PBEsol run on tetragonal N2 Ti1 Zr1 (P4/mmm), neutral N monovacancy (VN) (next to 2 Ti and 4 Zr), pure-element reservoirs, 32-atom supercell finished: E_f = 3.4 eV
MACE-MPA-0 (machine-learned potential) run on tetragonal Al1 F6 Ga1 (P4/mmm), neutral Al self-interstitial (Alᵢ), pure-element reservoirs, 32-atom supercell finished: E_f = 3.6 eV
PBEsol run on WP (P-6m2), neutral P vacancy, 36-atom cell, W-rich finished: E_f = 1.9 eV
PET-OMat-S (machine-learned potential) run on hexagonal Hf1 N2 Ti1 (P-6m2), neutral N monovacancy (VN), pure-element reservoirs, 36-atom supercell finished: E_f = 3.2 eV
r2SCAN run on trigonal Mo1 Se2 Te2 W1 (P3m1), neutral Te antisite on the Se site (TeSe) (site 1 of 4), pure-element reservoirs, 48-atom supercell (remark: doubtful: it includes the strain energy of another functional's geometry) finished: E_f = 0.8 eV
PBEsol run on ScCu2InO4 (P-3m1), neutral Cu-on-In antisite, under -1% of biaxial strain in the (0001) plane, 32-atom cell, from the pure elements finished: E_f = 2.8 eV
SevenNet-0 (machine-learned potential) run on tetragonal Co2 Ir1 Ta1 (P4/mmm), neutral Co antisite on the Ta site (CoTa), pure-element reservoirs, 32-atom supercell finished: E_f = 1.9 eV
PBEsol run on spinel ZnCo₂S₄, neutral S monovacancy (VS), pure-element reservoirs, 28-atom supercell finished: E_f = 2.5 eV
PET-MAD-S 1.6 (machine-learned potential) run on hcp Mg (P63/mmc), neutral Mg vacancy, 36-atom cell, from the pure elements finished: E_f = 0.9 eV [experiment: Mg (P63/mmc): vacancy formation energy 0.9 eV]
LDA run on triclinic Bi2 S1 Sb2 Te5 (P-1), neutral S antisite on the Sb site (SSb), pure-element reservoirs, 30-atom supercell (remark: doubtful: it includes the strain energy of another functional's geometry) finished: E_f = 1.3 eV
PBEsol run on monoclinic Ge2 N8 Si3 Sn1 (Pm), neutral Ge monovacancy (VGe) (site 2 of 2), pure-element reservoirs, 28-atom supercell (remark: doubtful: it includes the strain energy of another functional's geometry) finished: E_f = 8.4 eV
PBEsol run on rock-salt HfN, neutral interstitial C (Cᵢ), 32-atom supercell, Hf-rich conditions (remark: doubtful: it includes the strain energy of another functional's geometry) finished: E_f = 3.8 eV
AM05 run on orthorhombic Al3 Ni1 (Cmmm), neutral Al monovacancy (VAl) (next to 8 Al and 4 Ni), 32-atom supercell, Ni-rich conditions (remark: doubtful: it includes the strain energy of another functional's geometry) finished: E_f = 0.8 eV
PET-OMat-S (machine-learned potential) run on orthorhombic Cr2 N3 Zr1 (Fmmm), neutral interstitial C (Cᵢ), pure-element reservoirs, 24-atom supercell finished: E_f = 2.4 eV
PET-OMat-S (machine-learned potential) run on hexagonal Ta1 Te4 W1 (P-6m2), neutral W monovacancy (VW), pure-element reservoirs, 24-atom supercell (remark: doubtful: it includes the strain energy of another functional's geometry) finished: E_f = 2.2 eV
PBE run on rhombohedral Mn1 Ni6 O8 (R-3m), neutral Mn antisite on the Ni site (MnNi) (site 2 of 2), pure-element reservoirs, 30-atom supercell (remark: doubtful) finished: E_f = -2.5 eV
revTPSS run on orthorhombic Al6 Fe1 (Cmcm), neutral Fe monovacancy (VFe), 28-atom supercell, Al-rich conditions (remark: doubtful: it includes the strain energy of another functional's geometry) finished: E_f = 1.3 eV
PBEsol run on trigonal Ga5 In3 N8 (P3m1), neutral In antisite on the Ga site (InGa) (site 5 of 5), pure-element reservoirs, 48-atom supercell finished: E_f = 1.1 eV
PBEsol run on BC8 Ge, neutral monovacancy (VGe), pure-element reservoirs, 32-atom supercell finished: E_f = 1.0 eV [experiment: Ge (Fd-3m): vacancy formation energy 2.01 eV]
SevenNet-0 (machine-learned potential) run on monoclinic Al3 Ga2 In1 N6 (Cm), neutral interstitial O (Oᵢ), pure-element reservoirs, 36-atom supercell finished: E_f = 1.3 eV
PET-MAD-S 1.6 (machine-learned potential) run on hexagonal As1 In3 N2 (P6₃mc), neutral As monovacancy (VAs), pure-element reservoirs, 36-atom supercell finished: E_f = -0.3 eV
PBEsol run on cubic Laves phase HfFe₂, neutral Hf antisite on the Fe site (HfFe), 24-atom supercell, Fe-rich conditions (remark: doubtful: it includes the strain energy of another functional's geometry) finished: E_f = 1.7 eV
PBEsol run on trigonal Hg1 Se1 Te2 Zn2 (P3m1), neutral interstitial Cu (Cuᵢ), pure-element reservoirs, 24-atom supercell finished: E_f = 1.8 eV
PET-OMat-S (machine-learned potential) run on ScZnAlO4 (Imma), neutral Zn-on-Sc antisite, 28-atom cell, from the pure elements finished: E_f = 6.5 eV